DFT results

PBEsol gives BaAuAlH6 in F-43m, #216 (remark: doubtful) a mean distance from the Au site to its 6 nearest neighbours of 1.974 Å. r2SCAN predicts that YAu2Cu3O6 in C2/m, #12 has a mean distance from the Au site to its 6 nearest neighbours of 2.297 Å.